Simulation summary

Compound & Space group & System & Theory & Result \\
\hline
NpRh₂Si₂ & I4/mmm, #139 & - & HSE06 & density of states within about 0.2 eV of the Fermi energy 0.315 states/eV per atom; spin polarization ratio near the Fermi energy 2.43 %; maximum spin magnetic moment on a single atom 3.734 μ_B \\
CClN & I4mm, #107 & at 3 GPa & HSE06+D3 & lattice parameter a 4.561 Å; unit-cell parameter c 5.486 Å; D_calc 1.789 g/cc; avg. NN distance rNN 1.302 Å; shortest C–X distance (X in the first shell) 1.155 Å; d_max from C to its first coordination shell 1.155 Å \\